DFT results

formula & symmetry & theory & net magnetic moment μ [Bohr magnetons per atom] \\
\hline
MgSb$_2$Te$_4$ & R-3m & r²SCAN & 0.00 \\
LaHgI5 & Cm & HSE06+D3 & 0.00 \\
Li$_4$Si$_2$B$_2$O$_9$ & P1 & r²SCAN & 0.00 \\
In2GeSiO6 & P312 & HSE & 0.00 \\
W2N3H & P63/mmc & rev-vdW-DF2 & 0.00 \\
intermetallic AgTl$_3$Bi & Amm2 & r²SCAN & 0.00 \\
strontium copper arsenide (SrCu$_2$As$_2$) & P4/nmm & r²SCAN & 0.00 \\
potassium tin bromide (KSnBr$_3$) & R-3 & r2SCAN+rVV10 & 0.00 \\
lithium copper hydride (Li$_2$Cu$_2$H) & R-3m & GGA-PBEsol & 0.00 \\
CaSn(AsO$_4$)$_2$ & C2/m & r²SCAN & 0.00 \\
monoclinic WTa2CN2 & Pm, No. 6 & r²SCAN & 0.00 \\
BaPtSi & P63/mmc & r²SCAN & 0.00 \\
Sn$_2$SeBr$_2$ & R-3m & rev-vdW-DF2 & 0.00 \\
lanthanum rhodium germanide (LaRhGe) & P2$_1$3 & r²SCAN & 0.00 \\
BaTe3 & P-421m & optB86b-vdW & 0.00 \\
rhombohedral MoB$_2$ & - & GGA-PBEsol & 0.00 \\